crystal & symmetry & system & method & remark & result & measured \\
\hline
wurtzite CdTe & P6$_{3}$mc & (10-10) surface plane, 15.9 Å thick & PET-MAD-S 1.6 (machine-learned potential) & - & surface energy 0.24 J/m2 & - \\
Ge$_{2}$LaMn$_{2}$ & I4/mmm & (101) surface plane, 7.5 Å thick & DFT (PBE) & - & work function 4.15 eV & - \\
PtZn$_{2}$ & Fm-3m & neutral H interstitial, calculated in a cell of 24 atoms & DFT (PBE) & - & largest shift of a host atom 0.358 Å & - \\
NiO$_{12}$Ti$_{3}$Y$_{4}$ & P-1 & - & DFT (PBE) & not the ground state & mean distance from Ni to its 6 nearest neighbours 2.132 Å & - \\
InNTi$_{2}$ & P6$_{3}$/mmc & Pb substitutional on In, site fraction 1/8 & DFT-LDA & doubtful: it includes the strain energy of another functional's geometry & substitution energy 0.62 eV & - \\
zinc-blende NbN & F-43m & (110) surface, 13.5 Å film & DFT (PBE) & - & work function 4.03 eV & NbN (phase not stated): work function = 3.92 eV \\
GaHgO$_{4}$Sc & R3m & (11-20) surface plane, 8.3 Å thick & DFT-LDA & - & calculated band gap 1.54 eV & - \\
ordered Bi$_{2}$S$_{1.5}$Te$_{1.5}$ & C2/m & sheet, 1 monolayer & PBE+D3 & - & ionization energy 5.45 eV & - \\
Bi$_{5}$SbSeTe$_{8}$ & Cm & sheet, 1 monolayer & PBE+D3(BJ) & - & electron affinity 4.40 eV & - \\
P$_{2}$TaV & Imm2 & - & DFT (PBE) & - & shear modulus (Hill average) 112.0 GPa; Young's modulus (Hill average) 280.3 GPa & - \\
Ca$_{2}$Pb$_{3}$Sb$_{2}$Sn & P-4m2 & - & PET-OMat-S (machine-learned potential) & - & elastic constant C44 15.62 GPa; highest zone-centre vibration of the computed cell 146.2 cm⁻¹ & - \\
AlN$_{4}$Sc$_{2}$Y & R3m & (11-20) surface plane, 7.9 Å thick & DFT-LDA & - & electron affinity 2.92 eV & - \\
Al3Ga3As4Sb2 & Cm & - & WC & - & hole mass (harmonic mean over directions) 0.123 m_e & - \\
InN & - & - & LAK & - & calculated band gap 0.26 eV & band gap = 0.7 eV (300 K, direct) \\
Sc2GeSiO7 & Cm & - & DFT (PBEsol) & - & volume 11.9 Å³/atom & - \\
CGeSi$_{2}$ & P3m1 & neutral H interstitial, pure-element reservoirs, 32-atom supercell & PET-MAD-S 1.6 (machine-learned potential) & - & defect formation energy 1.09 eV & - \\